Formula, Symmetry, Method, Remark, Computed fundamental gap including spin–orbit effects [eV]
La5Si5I3, No. 12, r²SCAN+rVV10, -, 0.00
TiIrZn, Cmcm, r²SCAN, -, 0.00
Mg8Sb, No. 139, r²SCAN, -, 0.00
Ti2Ir2GaAl, No. 187, r²SCAN, -, 0.00
V2MoSn, No. 123, r²SCAN, -, 0.00
InNbSeS, P3m1, HSE, -, 0.00
Ba2Pt4ZnGe3, No. 115, r²SCAN, -, 0.00
BiInSbO6, No. 102, r²SCAN, -, 0.00
La2CoZnBi, No. 123, r²SCAN+rVV10, -, 0.00
Ti5Ta2Co2Zn, No. 127, r²SCAN, -, 0.00
Pd2Te, Pnma, HSE, -, 0.00
K4Sm3NpS8, R-3m, r²SCAN+rVV10, 4f levels left out, 0.73
PbZr4S8, R-3m, r²SCAN+rVV10, -, 0.00
NiScInTe3, No. 63, r²SCAN+rVV10, -, 0.00
Y2PtAu3Ga4, No. 115, r²SCAN, -, 0.00
Sr2ZnBiSb, No. 11, HSE, -, 0.00